Calculated properties

At the PBE0-D3(BJ) level, the gas-phase reaction V(tBu)4 → VH(tBu)3 + Me2C=CH2 (remark: not checked against measurements) shows a one-step enthalpic barrier at 298 K of 141.1 kJ/mol and a one-step entropy change on activation at 298 K and 1 bar of -12 J/(mol K).